Calculated properties

bimolecular oxidative-addition reaction between RhCl(CO)₂(g) and HF(g) producing RhHClF(CO)₂(g)
functional: CCSD(T)//ωB97X-D3(BJ)
remark: the same calculation in ωB97M-V missed its lab check on activation energies; its basis overbinds saddles with such heavy atoms, so the barrier is probably too low
ΔH‡ (298 K, singlet path, vs. separated reactants): 61.0 kJ mol⁻¹

wurtzite gallium mononitride (P6₃mc, no. 186), rhenium on the gallium site, charge +3, spin 1/2, about Cs symmetry, nucleus: Re with 4 N at 1.86 to 1.88 Å, part of the defect and with the most spin
functional: r²SCAN on HSE06 geometries
remark: transition-metal guests' couplings missed their lab check; the orbital term is left out, and may be large
anisotropic ¹⁸⁷Re hyperfine constant b (A∥ = a + 2b): -170 MHz

amorphous In-Zn oxide (In:Zn = 1:5), In atom (bonded to 5 O; to 4 O without the defect; 2.91 Å from the defect) at interstitial H (charge -1; as a hydroxyl; nearest metals Zn at 2.4 Å, Zn at 2.4 Å, In at 2.6 Å, Zn at 2.7 Å and In at 2.9 Å)
functional: DFT-r2SCAN
remark: not checked against measurements; a learned potential made the glass; it may ionize in a larger cell; metals trap two of the electrons, and in HSE06 such forms are almost never as stable as charge +1; without the cell's charged background, about 0.2 eV higher per unit of positive charge; with the core hole its sign may differ
initial-state In 1s core-level shift (CLS) from the mean In binding energy in the defect-free film: 0.15 eV
defect-induced initial-state shift in the In 1s binding energy of the same atom: -0.18 eV

H₂O* dissociation to OH* + H* on (CH₃)₃CN/Mo(321) with 3.0 (CH₃)₃CN species/nm², 1.67 nm² surface supercell
functional: RPBE//rev-vdW-DF2
remark: the layer has a lower arrangement that the search missed; counts from the reactant's rearranged layer; the top may be too high, as its layer is in a higher form than the reactant's; the search may have missed a lower arrangement of the layer; the clean surface's cell may differ in width
change in apparent activation energy relative to the clean surface, both measured from the gas phase: 0.51 eV

Co4 cluster adsorbed on clean RuAl(110), non-reacted adsorption configuration
functional: DFT-PBEsol
remark: the same calculation in r2SCAN+rVV10 missed its lab check; a larger cell may hold a lower, longer shape
energy of the non-flat (heaped or upright) geometry referenced to the flat-lying geometry: 1.19 eV

elementary step SiH₂Cl₂* → SiH₂Cl* + Cl* on the Co/Si-terminated CoSi(100) surface precovered by 0.6 iPr-dad nm⁻², 1.56 nm² cell, iPr-dad: 1,4-diisopropyl-1,4-diazabutadiene
functional: RPBE//rev-vdW-DF2
remark: the barrier may be far too high, as the path may not begin at the reactant's lowest pose; the clean surface's value is doubtful; the clean surface's cell may differ in width
change in apparent activation energy relative to the clean surface, both measured from the gas phase: 0.15 eV

B4 zinc monoxide, technetium on the zinc site, charge +1, spin 2, about Cs symmetry, nucleus: Zn with 4 O at 1.95 to 1.96 Å, 3.41 Å from the atom with the most spin, mean of 2 alike
functional: PBEsol on HSE06 geometries
remark: the isotropic part lacks core polarization
isotropic part of the zinc-67 hyperfine coupling: 5.89 MHz
axial component (A∥ − A_iso)/2 of the ⁶⁷Zn hyperfine tensor: 0.29 MHz

S-doped GaAlAs₂ (P-4m2, 1.4×10²¹ cm⁻³, 6.25% of As sites substituted), ordered alloy, periodically repeated neutral dopants, lattice constants fixed at the undoped r2SCAN values, no SOC
functional: TASK on r²SCAN geometries
remark: not checked against measurements
rms electron–impurity matrix element times supercell volume at momentum transfer 1.11 Å⁻¹, 0.00 eV from the band edge: 52 eV Å³